| formula | symmetry | system | method | result |
|---|---|---|---|---|
| PtGe (platinum monogermanide) | P3m1, #156 | - | PBEsol | lowest zone-center optical phonon frequency (negative if imaginary) 42.46 cm-1 |
| In2AlP2As | P3m1 | -4.5% biaxial strain in the (0001) plane | r2SCAN | lowest zone-center optical phonon frequency (negative if imaginary) 48.40 cm-1; average lattice thermal conductivity at room temperature 32.52 W/mK; lattice thermal conductivity perpendicular to the c axis at room temperature 33.72 W/mK; κ_L along the c axis at room temperature 30.12 W/mK; mean phonon thermal conductivity κ_ph at room temperature, excluding phonon-isotope scattering 32.62 W/mK |
| MnIrPtAu | Pmmm, #47 | at the lattice parameters of TiIrPtAu | PBEsol | lowest zone-center optical phonon frequency (negative if imaginary) 91.19 cm-1 |
| YCdCu | I4mm | - | HSE06 | lowest zone-center optical phonon frequency (negative if imaginary) 114.2 cm-1 |
| SeO2 (selenium dioxide) | Pmc21, #26 | - | r²SCAN+D3(BJ) | lowest zone-center optical phonon frequency (negative if imaginary) 45.88 cm-1 |
| WFe2Ni | I4/mmm | - | PET-OMat-S (machine-learned potential) | lowest zone-center optical phonon frequency (negative if imaginary) 148.7 cm-1 |
| GaAsSiO | P4/nmm | on the lattice of CrAsSiO | PBEsol | lowest zone-center optical phonon frequency (negative if imaginary) -76.71 cm-1 |
| ZrHfC2 | R3m | - | PBEsol | lowest zone-center optical phonon frequency (negative if imaginary) 54.37 cm-1 |
| MgC2 (magnesium acetylide) | C2/m, #12 | - | PBEsol | lowest zone-center optical phonon frequency (negative if imaginary) 155.2 cm-1 |
| TaRuC | P-62m, #189 | - | PET-OMAD-S (machine-learned potential) | lowest zone-center optical phonon frequency (negative if imaginary) 116.7 cm-1 |
| SrCaAl | P4/nmm, #129 | - | PET-MAD-S 1.6 (machine-learned potential) | lowest zone-center optical phonon frequency (negative if imaginary) 78.77 cm-1 |
| L12 TiPt3 | - | at a pressure of 4 GPa | MEAM (force field) | lowest zone-center optical phonon frequency (negative if imaginary) 130.6 cm-1 |